Simulation summary

| Formula | Case | Theory | Remark | Result |
|---|---|---|---|---|
| loss of one H atom from adsorbed HCOOH to the Ir(211) surface, leaving COOH* and H*, at a CO precoverage of 9.1 per nm² | A = 1.09 nm² | RPBE//rev-vdW-DF2 | the reactant is unbound in this method, so this means little | activation energy from the adsorbed reactant 0.93 eV |
| CH2CHCCH* → CHCHCCH* + H* on Rh(100) | - | optB88-vdW//rev-vdW-DF2 | the same calculation in rev-vdW-DF2 missed its lab check | activation energy from the adsorbed reactant 0.43 eV; E_TS relative to the gas-phase reactant -3.49 eV |
| elementary step CH4* → CH3* + H* on NiSi(111) (Ni/Si termination) precovered with 5.2 CH3 nm⁻² | A = 1.16 nm² | RPBE//rev-vdW-DF2 | - | activation energy from the adsorbed reactant 2.10 eV; E_a,rev (from separately adsorbed products) 0.70 eV; E_TS relative to the gas-phase reactant 2.18 eV; transition-state destabilisation relative to the clean surface, both energies referenced to the gas (positive = less stable) 0.69 eV |
| reaction Ni(NO)* → Ni* + NO* on Al-terminated NiAl(100) | - | r²SCAN+rVV10//rev-vdW-DF2 | the same calculation in rev-vdW-DF2 missed its lab check | activation energy from the adsorbed reactant 1.11 eV |
| loss of one H atom from adsorbed HCOOH to the Mo(321) surface, leaving COOH* and H*, at a C6H6 precoverage of 1.2 per nm² | A = 1.67 nm² | RPBE//rev-vdW-DF2 | - | activation energy from the adsorbed reactant 0.44 eV; E_a,rev (from separately adsorbed products) 0.90 eV |
| Ru(CH2C(CH)CH2)(CO)3* → Ru(CO)3* + CH2C(CH)CH2* on the Al/Ru-terminated RuAl(110) surface | - | RPBE//rev-vdW-DF2 | a ligand is bound by another atom than usual; the barrier may be far too high, as the path may not begin at the reactant's lowest pose | activation energy from the adsorbed reactant 0.66 eV |
| CuI dissociation (CuI* → Cu* + I*) on Al-terminated θ-CuAl2(001) carrying 6.2 preadsorbed C2H5 per square nanometre | A = 1.46 nm² | RPBE//rev-vdW-DF2 | the surface itself rearranges; the layer rearranges into a higher form than its reference, and a lower one may exist; the layer has a lower arrangement that the search missed; the barrier may be too high, as the path starts above the reactants' lowest state; the saddle has no imaginary mode on a rigid slab | activation energy from the adsorbed reactant 0.69 eV |
| splitting of surface-bound N2H4 into 2 surface-bound NH2 fragments on ruthenium(0001) with a pre-existing oxygen coverage of 5.9 atoms per nm² | A = 1.02 nm² | RPBE//rev-vdW-DF2 | - | activation energy from the adsorbed reactant 0.42 eV; E_a,rev (from separately adsorbed products) 1.41 eV; transition-state destabilisation relative to the clean surface, both energies referenced to the gas (positive = less stable) 0.03 eV |
| CHC* → C2* + H* step on the (001) face of Al/Cu-terminated η2-CuAl, indexed with b < c < a | - | rev-vdW-DF2 | this method missed its lab check | activation energy from the adsorbed reactant 0.88 eV |
| step cyclo[C(CH3)(SiCl3)CHCHCHCH]* → (C5H4CH3)* + SiCl3* on Si-terminated HfSi(210) (axes b < c < a) | - | optB88-vdW//rev-vdW-DF2 | the same calculation in rev-vdW-DF2 missed its lab check | activation energy from the adsorbed reactant 0.88 eV; E_TS relative to the gas-phase reactant -0.33 eV |
| bond scission step AlI3* → AlI2* + I* on the Al/Rh-terminated (110) facet of RhAl at an initial coverage of 5.9 Cl* per nm² | A = 1.01 nm² | RPBE//rev-vdW-DF2 | an adsorbate has partly split; a ligand has nearly left the adsorbed molecule; the saddle has no imaginary mode on a rigid slab | activation energy from the adsorbed reactant 0.38 eV |
| cleavage of SiH3CH3* into SiH2CH3* + H* on a tetragonal MoSi2(112) slab terminated by Si and pre-covered by 4.0 PF3 per nm² | A = 1.24 nm² | optB88-vdW//rev-vdW-DF2 | the same calculation in rev-vdW-DF2 missed its lab check on clean surfaces' barriers; the surface itself rearranges; the layer rearranges into a lower form than its reference; the layer has a lower arrangement that the search missed; counts from the reactant's rearranged layer; the top may be too high, as its layer is in a higher form than the reactant's; the search may have missed a lower arrangement of the layer; only an estimate, as no saddle converged | activation energy from the adsorbed reactant 1.08 eV |